ordered Mg₀.₅Zn₁.₅SnO₄ in C2/m, no. 12, O-site S (S_O) (next to 1 Mg, 2 Sn and 1 Zn), 1-in-16 replacement; HSE06 hybrid DFT (remark: doubtful: it includes the strain energy of another functional's geometry); substitution energy: 3.21 eV
Cs₂NaLaBr₂Cl₄ in I4/mmm, no. 139; GGA-PBEsol (remark: doubtful: the cell and its end members may not have kept one structure); energy of mixing from Cs2NaLaCl6 and Cs2NaLaBr6 in the I4/mmm structure: 1.673 meV/atom
AlSiP₃(001) in Pnma, no. 62, 6.1 Å slab; DFT-LDA; ionization potential: 5.34 eV
monoclinic HfO2 in P21/c, (110) surface, 10.8 Å film; DFT-LDA; electron affinity: 2.41 eV [expt.: HfO2 (phase not stated): electron affinity 2.5 eV]